Calculated properties

* clean Si(001)-(2×1) surface, ε_xx = ε_yy = −3.0%, reaction Al (adatom) + Si (top layer) → Al (top layer) + Si (adatom) (incorporation of an adatom), 2.22 nm² simulation cell: r2SCAN+rVV10 (remark: includes a rearrangement of the surface) average Al adatom–substrate bond length 2.49 angstrom